Computed values

C<sub>4</sub>H<sub>12</sub>Cl<sub>2</sub>CoN<sub>20</sub> in P4nc, at 4 GPa / r²SCAN+rVV10 (remark: doubtful) / mean electron mass 9.20 electron masses
InAl<sub>2</sub>B<sub>2</sub>As<sub>5</sub> in P1, Cm order with 37% unlike pairs / MN15 / calculated band gap 2.3 eV
PbSrSTe in R3m / WC / volume 30 Å³ per atom
Ti4CrMoPt2 in P4/mmm / DFT (PBEsol) / volume 15 Å³ per atom
YCoAl2 in Cmcm / PBEsol+U / density of states within about 0.2 eV of the Fermi level 0.743 states/eV per atom
NaLiScSbS<sub>4</sub> in P2/m / HSE06 hybrid DFT (remark: doubtful) / hole mass (harmonic mean over directions) 0.320 m_e
CaAuSb in P6<sub>3</sub>mc / HSE06 hybrid DFT / calculated band gap 0.0 eV
Ag (silver) in Fm-3m, -1.5% biaxial strain in the (110) plane / r²SCAN+D3(BJ) / density of states within about 0.2 eV of the Fermi level 0.255 states/eV per atom / mean Fermi velocity 14.79 10⁵ m/s
Ag2AuIn in P4/mmm / PET-OMat-S (machine-learned potential) / lowest optical phonon at the zone centre (negative if imaginary) 61.34 cm⁻¹
La2Pt8NiPd in P6/mmm, +2% biaxial strain in the (10-10) plane / r2SCAN meta-GGA / lattice constant c 17.65 Å / density 14.95 g/cm³ / mean distance to the nearest neighbour 2.711 Å / shortest distance from Pd to its first shell of neighbours 2.736 Å / longest distance from Pd to its first shell of neighbours 2.766 Å / strain normal to the (10-10) plane -1.847 %
Tl<sub>2</sub>MnF<sub>6</sub> in P-3m1 / r2SCAN meta-GGA (remark: without LO-TO splitting) / top optical phonon 593 cm⁻¹
Pd<sub>7</sub>Ge in Fm-3m, +2.4% biaxial strain in the (001) plane, other dimensions held / GFN1-xTB (tight binding) / energy relative to the unstrained cell 15.18 meV/atom / mean in-plane stress, positive in tension 5.932 GPa
Ni5Ag4 in I4/m / DFT (PBEsol) / energy of formation 0.3 eV per atom
Ta<sub>7</sub>Cr in C2/m / PET-OMat-S (machine-learned potential) / lowest optical phonon at the zone centre (negative if imaginary) 87.38 cm⁻¹
Al2PAs in Pmn21, +2.4% uniaxial strain along [010] / GW (G0W0 from HSE06) / calculated band gap 2.2 eV
CaIn<sub>2</sub>Te<sub>4</sub> in I422 / DFT (PBEsol) / bulk modulus 29 GPa